monoclinic Al₇Co₂Nb₂Ta [No. 8], -0.75% uniaxial deformation along [010] by PET-OMat-S (machine-learned potential) -> energy relative to the unstrained cell 0.748 meV/atom, uniaxial stress, positive in tension -2.075 GPa
cubic IrCo₃Ti₄P₄ [No. 215] by TASK -> median energy of the optical transitions 3.996 eV
orthorhombic CuAu₂ [No. 63], biaxially strained by +2% in the (001) plane by GGA-PBEsol -> density of states within about 0.2 eV of the Fermi level 0.287 states/eV per atom, energy relative to the unstrained cell 4.776 meV/atom, mean in-plane stress, positive in tension 2.433 GPa
hexagonal Mo₂WSe₆ [No. 187] by PBEsol+DMFT -> largest lasting moment of a d shell in the paramagnet 0.000 μB, largest instantaneous moment of a d shell 1.758 μB
MoPO5 [C2/c], at 8 GPa by SCAN0 -> magnetic moment 0.14 μB per atom
monoclinic Pb₂Mg₂P₃As [No. 5], at the lattice parameters of Mg₂Sn₂P₃As by PET-MAD-S 1.6 (machine-learned potential) -> bulk modulus 65 GPa
orthorhombic ZnSiO₃ [No. 72], +2% axial strain along [001] at fixed cross-section by r2SCAN+D3(BJ) -> static dielectric constant 5.4
orthorhombic AlHf₂O₅ [No. 63] by r²SCAN (remark: doubtful: two programs disagree under PBEsol) -> formation energy -3.45 eV per atom
monoclinic GaInNAs [No. 6] by LDA -> formation energy -0.11 eV per atom
trigonal HfIn₂Cl₆ [No. 164] by rev-vdW-DF2 -> volume 27.3 Å³ per atom
triclinic AlGaSTeSe [No. 1], (100) biaxial strain, ε_∥ = -1.5%, ε_⊥ = 0 by GGA-PBEsol -> hole mass (harmonic mean over directions) 0.462 m_e, median energy of the optical transitions 4.778 eV, energy relative to the unstrained cell 3.433 meV/atom, mean in-plane stress, positive in tension -1.296 GPa
ZrNbPd12Sb2 [I4/mmm] by vdW-DF-cx -> density of states within about 0.4 eV of the Fermi level 0.511 states/eV per atom